DFT results

monoclinic HfO$_2$ (space group P2$_1$/c, No. 14), missing O atom, at the O site with 4 Hf neighbors (average distance 2.20 Å), spin moment 0 μB in the 0 charge state and 1 μB in the -1 charge state
functional: DD-r²SCAN
remark: such barriers missed their lab check, and real ones can be far lower
height of the crossing point above the initial-state minimum in the configuration coordinate diagram, electron capture at q = 0: 0.00 eV
electron capture barrier from Marcus theory (initial charge state 0): 0.00 eV